DFT results

| Formula | Symmetry | Case | Method | Remark | Substitution energy [eV] |
|---|---|---|---|---|---|
| ScCu5Ga7 | No. 8 | point defect Al_Ga (next to 4 Cu, 9 Ga and 1 Sc), site fraction 1/14 | r2SCAN+SOC | doubtful: it includes the strain energy of another functional's geometry | -0.10 |
| CoAuSn6 | No. 148 | point defect Ni_Co, site fraction 1/4 | SevenNet-l3i5 (machine-learned potential) | - | -0.35 |
| Ta2Co | No. 140 | point defect Ni_Co, site fraction 1/8 | LDA | doubtful: it includes the strain energy of another functional's geometry | 0.09 |
| NaMgIrH6 | No. 216 | point defect Mn_Ir, site fraction 1/4 | MACE-MPA-0 (machine-learned potential) | - | 2.47 |
| Ta2VO6 | P42/mnm | Cu substituting for V, 1 in 4 | r2SCAN+rVV10 | not the ground state | 3.06 |
| GeBrAt | No. 156 | point defect I_At, site fraction 1/9 | HSE06 | doubtful: it includes the strain energy of another functional's geometry | 0.23 |
| Cd6STe5 | No. 156 | point defect Ag_Cd (site 4 of 6), site fraction 1/18 | r2SCAN+D3(BJ)-ATM | doubtful: it includes the strain energy of another functional's geometry | 1.48 |
| V13W3 | Amm2 | Mo substituting for W (next to 12 V and 2 W), 1 in 6 | LDA | doubtful: it includes the strain energy of another functional's geometry | -0.14 |
| Zr3O | No. 182 | point defect Nb_Zr, site fraction 1/18 | AM05 | doubtful: it includes the strain energy of another functional's geometry | 0.77 |
| MoAs2 | No. 12 | point defect Se_Mo, site fraction 1/12 | PBEsol | - | 3.35 |
| Co2Al5 | No. 194 | point defect Pb_Co (12-fold site), site fraction 1/8 | HSE06 | - | 4.99 |
| YCuOSe | No. 129 | point defect Ni_Cu, site fraction 1/8 | r2SCAN | - | 0.64 |
| delta-SrSiO3 | - | point defect K_Sr (site 3 of 3), site fraction 1/6 | optPBE-vdW | doubtful: it includes the strain energy of another functional's geometry | 4.54 |
| UNi4Zn | No. 216 | point defect Ga_Zn, site fraction 1/4 | HSE06 | - | -0.36 |
| In2Ga4PAs5 | No. 8 | point defect Pb_In (next to 2 As and 2 P), site fraction 1/6 | HSE06 | doubtful: it includes the strain energy of another functional's geometry | 1.78 |
| Ag5In | R32 | Cd substituting for In, 1 in 4 | SevenNet-l3i5 (machine-learned potential) | - | 0.03 |
| fluorite-type BaF2 | - | point defect Lu_Ba, site fraction 1/8 | r2SCAN | - | 1.75 |
| YPtSn | P31m | Ta substituting for Y, 1 in 9 | MS-B86bl | doubtful: it includes the strain energy of another functional's geometry | 2.67 |
| stannite Cu2CdSnSe4 | No. 121 | point defect As_Se, site fraction 1/16 | rev-vdW-DF2 | doubtful: it includes the strain energy of another functional's geometry | 0.92 |
| M'-type GdTaO4 | - | vanadium substituting for Ta, site fraction 1/4 | PBEsol | - | 2.12 |
| ScTiAl6 | No. 123 | point defect Cd_Al (next to 8 Al, 2 Sc and 2 Ti), site fraction 1/24 | r2SCAN+SOC | doubtful: it includes the strain energy of another functional's geometry | 0.48 |
| Ca3Ir2Si4 | No. 12 | point defect Ta_Ca (8-fold site), site fraction 1/9 | r2SCAN | - | 2.04 |
| Ruddlesden-Popper Ba2SnO4 | No. 139 | point defect Li_Sn, site fraction 1/5 | BLYP+D3(BJ) | doubtful: it includes the strain energy of another functional's geometry | 3.87 |
| 2H-YCuO2 | No. 194 | point defect Bi_Cu, site fraction 1/8 | r2SCAN+D3(BJ) | doubtful: it includes the strain energy of another functional's geometry | 1.60 |
| Sc6AlN7 | No. 148 | point defect C_N (next to 6 Sc), site fraction 1/14 | MACE-MPA-0+D3(BJ) (machine-learned potential) | - | 3.79 |
| InNbO4 | P2/c | Hg substituting for In, 1 in 4 | MACE-MPA-0 (machine-learned potential) | - | 3.98 |
| Ga2AlB3As6 | No. 1 | point defect P_As (site 5 of 6), site fraction 1/24 | mBEEF | doubtful: it includes the strain energy of another functional's geometry | -0.26 |
| CaRhN | No. 131 | point defect Ir_Rh, site fraction 1/8 | r2SCAN | - | -0.22 |
| InGaAl2P4 | No. 82 | point defect Si_Al (site 2 of 2), site fraction 1/10 | r2SCAN+rVV10 | - | 2.22 |
| SrRu4Sb12 | Im-3 | Ga substituting for Sb, 1 in 24 | r2SCAN+SOC | doubtful: it includes the strain energy of another functional's geometry | 0.75 |
| Mo3ReSe8 | Imm2 | P substituting for Se (site 4 of 4), 1 in 16 | rVV10 | - | -0.20 |
| BaCu2O2 | No. 141 | point defect Sr_Ba, site fraction 1/6 | HSE06 | - | -0.05 |